Simulation summary

* Li₄O₅Se (C2/c, monoclinic), (001) face, film thickness 3.9 Å: GGA-PBEsol ionisation energy 5.37 eV
* Au₂CsP (Cmcm, orthorhombic), (110) face, film thickness 8.7 Å: HSE ionisation energy 3.73 eV
* barium trisulfide (Aea2, orthorhombic), (100) face, film thickness 10.3 Å: r²SCAN ionisation energy 4.45 eV
* Br₄CoCu₂ (I-42m, tetragonal), (101) face, film thickness 9.9 Å: GGA-PBEsol ionisation energy 5.39 eV
* RbS₂Sc (R-3m, rhombohedral), (11-20) face, film thickness 9.5 Å: HISS ionisation energy 5.08 eV
* Cs2SnZn2Te4 (C2/m), (010) surface, 4.5 Å film: vdW-DF3-opt1 ionisation energy 4.38 eV
* NdRbS₂ (R-3m, rhombohedral), (11-20) face, film thickness 4.1 Å: PBEsol+SOC ionisation energy 3.92 eV
* bismuth orthoborate (P2₁/c, monoclinic), (100) face, film thickness 12.4 Å: HSE ionisation energy 6.51 eV